{"compound": "the reaction (Cp)* → cyclo[CCHCHCHCH]* + H* on Si-terminated Mo5Si3(110)", "method": "rev-vdW-DF2", "carbon-hydrogen distance in the activated complex (bond being broken) [Å]": 1.70, "abs(ν_imag) at the TS, rigid slab [cm-1]": 859, "Bader charge on the adsorbate in the transition state (net) [e]": -1.09, "ZPE correction to Ea,fwd [eV]": -0.15}
{"compound": "reaction Ru(cymene)(chd)* + O* → Ru(cyclo[C(C(CH3)2)CHCHC(CH3)CHCH])(chd)* + OH* on Ru(0001) precovered with 7.5 O per nm²", "system": "1.59 nm² cell, chd: 1,3-cyclohexadiene, cymene: p-cymene", "method": "rev-vdW-DF2", "carbon-hydrogen distance in the activated complex (bond being broken) [Å]": 1.46, "hydrogen-oxygen distance in the activated complex (bond being formed) [Å]": 1.13, "abs(ν_imag) at the TS, rigid slab [cm-1]": 837, "Bader charge on the adsorbate in the transition state (net) [e]": 0.00, "ZPE correction to Ea,fwd [eV]": -0.18}
{"compound": "reaction Cu(dmap)2* → Cu(CH₃N(CH₃)CH₂CH(CH₂)O)(dmap)* + H* on Al-terminated θ-CuAl₂(001) precovered with 2.7 C₂H₅ per nm²", "system": "1.83 nm² cell, dmap: 1-dimethylamino-2-propoxide", "method": "rev-vdW-DF2", "remark": "the surface itself rearranges", "carbon-hydrogen distance in the activated complex (bond being broken) [Å]": 1.64, "abs(ν_imag) at the TS, rigid slab [cm-1]": 1233, "Bader charge on the adsorbate in the transition state (net) [e]": -2.98, "ZPE correction to Ea,fwd [eV]": -0.22}
{"compound": "reaction Ir(EtCp)(CO)2* → Ir(cyclo[C(CHCH3)CHCHCHCH])(CO)2* + H* on Ir(111) precovered with 1.9 (EtCp) per nm²", "system": "periodic surface cell of 1.61 square nanometres", "method": "rev-vdW-DF2", "carbon-hydrogen distance in the activated complex (bond being broken) [Å]": 1.69, "abs(ν_imag) at the TS, rigid slab [cm-1]": 336, "Bader charge on the adsorbate in the transition state (net) [e]": -0.42, "ZPE correction to Ea,fwd [eV]": -0.17}
{"compound": "the reaction Ni(CH2CHCH2)(Cp)* → Ni(cyclo[CCHCHCHCH])(CH2CHCH2)* + H* on Al/Ni-terminated NiAl(110) precovered with 2.1 CH3CH(CH2)CH3 per nm²", "system": "0.94 nm² cell", "method": "rev-vdW-DF2", "carbon-hydrogen distance in the activated complex (bond being broken) [Å]": 1.61, "abs(ν_imag) at the TS, rigid slab [cm-1]": 955, "Bader charge on the adsorbate in the transition state (net) [e]": -0.30, "ZPE correction to Ea,fwd [eV]": -0.19}
{"compound": "reaction Rh(EtCp)(cod)* → Rh(cyclo[CCH2CH2CHCHCH2CH2CH])(EtCp)* + H* on Rh(211) precovered with 7.9 O per nm²", "system": "1.78 nm² cell, cod: 1,5-cyclooctadiene", "method": "rev-vdW-DF2", "remark": "the layer rearranges into a higher form than its reference, and a lower one may exist", "carbon-hydrogen distance in the activated complex (bond being broken) [Å]": 1.57, "abs(ν_imag) at the TS, rigid slab [cm-1]": 393, "Bader charge on the adsorbate in the transition state (net) [e]": 0.42, "ZPE correction to Ea,fwd [eV]": -0.25}
{"compound": "dissociation of CHCHCCHCH* into CHCHCCHC* and H* on the Si-terminated HfSi(210) surface (lattice parameters b < c < a)", "method": "rev-vdW-DF2", "carbon-hydrogen distance in the activated complex (bond being broken) [Å]": 1.68, "abs(ν_imag) at the TS, rigid slab [cm-1]": 787, "Bader charge on the adsorbate in the transition state (net) [e]": -2.91, "ZPE correction to Ea,fwd [eV]": -0.15}
{"compound": "reaction Mo((CH3)3CN)2(N(CH3)2)2* + O* → Mo(CH3C(CH2)(CH3)N)((CH3)3CN)(N(CH3)2)2* + OH* on Mo(321) precovered with 7.8 O per nm²", "system": "periodic surface cell of 1.67 square nanometres", "method": "rev-vdW-DF2", "remark": "the layer rearranges into a higher form than its reference, and a lower one may exist", "carbon-hydrogen distance in the activated complex (bond being broken) [Å]": 1.47, "hydrogen-oxygen distance in the activated complex (bond being formed) [Å]": 1.21, "abs(ν_imag) at the TS, rigid slab [cm-1]": 1286, "Bader charge on the adsorbate in the transition state (net) [e]": -2.16, "ZPE correction to Ea,fwd [eV]": -0.14}
{"compound": "reaction Ti(N(CH3)2)4* → Ti(CH3NCH2)(N(CH3)2)3* + H* on Si-terminated C54-TiSi2(111) precovered with 13.2 H per nm²", "system": "periodic surface cell of 1.82 square nanometres", "method": "rev-vdW-DF2", "remark": "the layer has a lower arrangement that the search missed; the surface itself rearranges; counts from the reactant's rearranged layer; the search may have missed a lower arrangement of the layer; may include a further rebuilding of the surface", "carbon-hydrogen distance in the activated complex (bond being broken) [Å]": 1.78, "abs(ν_imag) at the TS, rigid slab [cm-1]": 569, "Bader charge on the adsorbate in the transition state (net) [e]": -0.84, "ZPE correction to Ea,fwd [eV]": -0.10}
{"compound": "dissociation of adsorbed CH₃CH₂CH₂ into adsorbed CH₃CHCH₂ and H on Pt(111)", "method": "rev-vdW-DF2", "carbon-hydrogen distance in the activated complex (bond being broken) [Å]": 1.53, "abs(ν_imag) at the TS, rigid slab [cm-1]": 761, "Bader charge on the adsorbate in the transition state (net) [e]": 0.21, "ZPE correction to Ea,fwd [eV]": -0.12}
{"compound": "reaction Rh(CH2CHCH2)(CO)2* → Rh(CH2CCH2)(CO)2* + H* on Si-terminated MnP-type RhSi(011) (axes b < a < c) precovered with 3.8 CH2CHCH2 per nm²", "system": "periodic surface cell of 1.58 square nanometres", "method": "rev-vdW-DF2", "remark": "the layer has a lower arrangement that the search missed; the surface itself rearranges; the barrier may be too low, as DFT didn't follow the whole path", "carbon-hydrogen distance in the activated complex (bond being broken) [Å]": 1.72, "abs(ν_imag) at the TS, rigid slab [cm-1]": 778, "Bader charge on the adsorbate in the transition state (net) [e]": -1.45, "ZPE correction to Ea,fwd [eV]": -0.18}
{"compound": "the reaction Pt(CH3)3(Cp)* → Pt(CH2)(CH3)2(Cp)* + H* on Si-terminated PtSi(011) (axes b < a < c) precovered with 2.5 H per nm²", "system": "1.58 nm² cell", "method": "rev-vdW-DF2", "carbon-hydrogen distance in the activated complex (bond being broken) [Å]": 1.21, "abs(ν_imag) at the TS, rigid slab [cm-1]": 202, "Bader charge on the adsorbate in the transition state (net) [e]": -0.09, "ZPE correction to Ea,fwd [eV]": -0.08}
{"compound": "the reaction Co(CH2CHCH2)(CO)3* → Co(CH2CHCH)(CO)3* + H* on Si-terminated CoSi2(111) precovered with 8.1 Cl per nm²", "system": "1.49 nm² cell", "method": "rev-vdW-DF2", "remark": "the barrier may be too high, as the path starts above the reactants' lowest state; the layer rearranges into a higher form than its reference, and a lower one may exist", "carbon-hydrogen distance in the activated complex (bond being broken) [Å]": 1.50, "abs(ν_imag) at the TS, rigid slab [cm-1]": 601, "Bader charge on the adsorbate in the transition state (net) [e]": -0.52, "ZPE correction to Ea,fwd [eV]": -0.18}
{"compound": "the reaction CHCCH2O* → CHCCHO* + H* on Co(0001)", "method": "rev-vdW-DF2", "carbon-hydrogen distance in the activated complex (bond being broken) [Å]": 1.41, "abs(ν_imag) at the TS, rigid slab [cm-1]": 731, "Bader charge on the adsorbate in the transition state (net) [e]": -1.17, "ZPE correction to Ea,fwd [eV]": -0.15}
{"compound": "H transfer from adsorbed N(CH₃)₂ to the Mo/Si-terminated tetragonal MoSi₂(110) surface to give CH₃NCH₂* and H*", "method": "rev-vdW-DF2", "carbon-hydrogen distance in the activated complex (bond being broken) [Å]": 1.66, "abs(ν_imag) at the TS, rigid slab [cm-1]": 690, "Bader charge on the adsorbate in the transition state (net) [e]": -0.58, "ZPE correction to Ea,fwd [eV]": -0.13}
{"compound": "CH₃NCCH₂* → CH₂CNCH₂* + H* on η2-CuAl(001) (Al/Cu-terminated, axis convention b < c < a)", "method": "rev-vdW-DF2", "remark": "the barrier may be too low, as DFT didn't follow the whole path", "carbon-hydrogen distance in the activated complex (bond being broken) [Å]": 2.09, "abs(ν_imag) at the TS, rigid slab [cm-1]": 372, "Bader charge on the adsorbate in the transition state (net) [e]": -1.91, "ZPE correction to Ea,fwd [eV]": -0.18}